Computed values

initially bare TiN(100), then modified (added H: 2.8 per nm²), recoil ejection of TiH from the surface, kick along the outward normal to the group TiH as a whole, which has 5 Ti-N bonds to the surface and whose Ti lies 1.74 Å below the highest atom, 0.71 nm² cell at 0 K, one trajectory after a recoil of 8.873 eV by r2SCAN molecular dynamics → force on the TiH group directed back towards the surface at 125.8 fs 0.36 eV/Å